Task: estimate the r²SCAN+rVV10 result for the reaction H2O(g) → OH* + H* (dissociative adsorption; OH goes to the Si atom and H to the Ge atom) at neighbouring atoms of two dimers in one row (bare Si and bare Ge) on clean Si(001)-2×1 (2.36 nm² cell) (remark: the adsorbed state is at another site).
Answer: ZPE contribution to the surface reaction barrier Ea, referenced to the adsorbed reactant -0.15 eV and ZPE(adsorbed state before reaction) − ZPE(separated reactants) 0.11 eV

Q: What does r²SCAN+rVV10 give for the etch step (*O)3SiF + HF(g) → (*O)2SiF2 + *OH (HF breaking the Si-O back bond, with a neighbouring group of the surface as the proton's relay) on amorphous SiO2 with 4.1 OH per nm² (at a site where one Si atom starts bonded to F at 1.59, O at 1.60, O at 1.63, O at 1.63 Å, 1.45 nm² cell) (remark: one patch of a glass that a learned potential made; one site of one small amorphous model; the reference surface relaxed to a lower form; the surface is metastable, as it has a lower form)?
A: The zero-point energy contribution to the activation energy from the adsorbed state is 0.01 eV, the zero-point correction to the apparent activation barrier, measured from the separated reactants is 0.11 eV, the ZPE correction to E_ads before reaction is 0.1 eV and the ΔZPE of reaction (separated reactants → product) is 0.08 eV.

Task: estimate the r²SCAN+rVV10 result for the etch step (*Si)Si(OH)3 + H2O(g) + NH3(g) → *SiH + NH3(g) + Si(OH)4(g) (H2O breaking the last Si-Si back bond, with NH3 as the proton's relay; once the site has reacted with 2 H2O) on Si(111), with one H on each top Si atom (1.15 nm² cell).
Answer: zero-point contribution to the activation barrier measured from the adsorbed reactant 0.07 eV, ZPE(TS) − ZPE(separated reactants) 0.25 eV and ZPE contribution to E_coads of both molecules before reaction 0.17 eV